* Ba3SiS (P3m1, No. 156), at a pressure of 2 GPa: PBEsol (remark: doubtful) V/N 34.2 Å³ per atom
* CaSrNCl (R3m, No. 160), (0001)-plane biaxial strain: +3.6%, cell clamped out of plane: PBE lowest q = 0 optical phonon frequency ν_opt (minus sign if imaginary) 90.35 cm-1, one-third of the trace of the high-frequency dielectric tensor 4.618
* GaAlInScN4 (Imma, No. 74): PBEsol unit cell dimension a 6.137 Å, unit-cell edge length b 6.225 Å, c lattice constant 8.678 Å, ρ 6.261 g/cc, nearest-neighbor distance averaged over all atoms 2.126 Å, shortest center-to-vertex distance in the In coordination polyhedron 2.257 Å
* β-CrPO4, +3% biaxial strain parallel to (001): r2SCAN (remark: not the ground state) largest P–ligand distance in the first coordination shell 1.593 Å, ε_⊥ (normal to the (001) plane) -2.290 %